Simulation summary

Na2ZnSiO4 (Pc) / the study of doping limits (r2SCAN, against HSE06's band edges) / Fermi-level limit for hole doping, measured upward from the top of the valence band 1.28 eV / EC − EF at the n-type doping limit 0.51 eV
BiAsO4 (P21/c) / the study of doping limits (r2SCAN, against HSE06's band edges) / Fermi-level limit for hole doping, measured upward from the top of the valence band 1.56 eV
α-SrCN2 (Pnma) / the study of doping limits (r2SCAN+rVV10, against HSE06's band edges) / Fermi-level limit for hole doping, measured upward from the top of the valence band 1.23 eV
CdAg2GeTe2Se2 (No. 5) / the study of doping limits (r2SCAN, against HSE06's band edges) / Fermi-level limit for hole doping, measured upward from the top of the valence band 0.31 eV / EC − EF at the n-type doping limit 0.13 eV
orthorhombic ZnGeN2 (Pna21) / the study of doping limits (r2SCAN, against HSE06's band edges) / Fermi-level limit for hole doping, measured upward from the top of the valence band 1.23 eV / EC − EF at the n-type doping limit -0.01 eV / lower of the n-type and p-type doping limits -0.01 eV
SrCaO4 (No. 5) / the study of doping limits (r2SCAN, against HSE06's band edges) / Fermi-level limit for hole doping, measured upward from the top of the valence band -0.43 eV
BiNd3O6 (No. 206) / the study of doping limits (r2SCAN, against HSE06's band edges) / Fermi-level limit for hole doping, measured upward from the top of the valence band 0.10 eV / EC − EF at the n-type doping limit 1.74 eV
In6PtGe2O9 (No. 225) / the study of doping limits (r2SCAN+rVV10, against HSE06's band edges) / Fermi-level limit for hole doping, measured upward from the top of the valence band 1.00 eV
AlCdSbTe (No. 29) / the study of doping limits (r2SCAN+rVV10, against HSE06's band edges) / Fermi-level limit for hole doping, measured upward from the top of the valence band 0.26 eV / EC − EF at the n-type doping limit 0.40 eV
RaSe2S (No. 113) / the study of doping limits (r2SCAN+rVV10, against HSE06's band edges) / Fermi-level limit for hole doping, measured upward from the top of the valence band -0.21 eV
Cd2MgO3 (No. 164) / the study of doping limits (r2SCAN, against HSE06's band edges) / Fermi-level limit for hole doping, measured upward from the top of the valence band 0.76 eV / EC − EF at the n-type doping limit -1.13 eV
chalcopyrite AlCuSe2 / the study of doping limits (r2SCAN, against HSE06's band edges) / Fermi-level limit for hole doping, measured upward from the top of the valence band -0.29 eV / EC − EF at the n-type doping limit 1.14 eV / lower of the n-type and p-type doping limits -0.29 eV
Cd4ZnO5 (I4/m) / the study of doping limits (r2SCAN, against HSE06's band edges) / Fermi-level limit for hole doping, measured upward from the top of the valence band 0.77 eV / EC − EF at the n-type doping limit -1.56 eV
Er2SrSe4 (No. 10) / the study of doping limits (r2SCAN+rVV10, against HSE06's band edges) / Fermi-level limit for hole doping, measured upward from the top of the valence band 0.64 eV / EC − EF at the n-type doping limit -0.47 eV
NbZrO4F (No. 9) / the study of doping limits (r2SCAN, against HSE06's band edges) / Fermi-level limit for hole doping, measured upward from the top of the valence band 2.60 eV
AlInGeS (No. 24) / the study of doping limits (r2SCAN, against HSE06's band edges) / Fermi-level limit for hole doping, measured upward from the top of the valence band 0.18 eV